Calculated properties

At the Boltzmann equation in the hybrid HSE06 level, SrScAlTiO6 (P2_1) (temperature: 300) shows an average lattice thermal conductivity at 300 K from the Boltzmann transport equation (HSE06) of 3.49 W/mK, a lattice thermal conductivity along the least conductive direction at 300 K (BTE, HSE06) of 3.20 W/mK, a κ_ph anisotropy ratio (max/min, 300 K, HSE06-BTE) of 1.15, an avg. phonon linewidth/frequency (300 K, BTE, HSE06) of 3.35 % and a relative coherence contribution to the lattice thermal conductivity at 300 K (BTE, HSE06) of 24.30 %.
According to Boltzmann equation in the hybrid HSE06, LiPN2 (Pna2_1) (temperature: 300) has an average lattice thermal conductivity at 300 K from the Boltzmann transport equation (HSE06) of 46.06 W/mK, a lattice thermal conductivity along the least conductive direction at 300 K (BTE, HSE06) of 41.48 W/mK, a κ_ph anisotropy ratio (max/min, 300 K, HSE06-BTE) of 1.20, an avg. phonon linewidth/frequency (300 K, BTE, HSE06) of 0.47 % and a relative coherence contribution to the lattice thermal conductivity at 300 K (BTE, HSE06) of 0.81 %.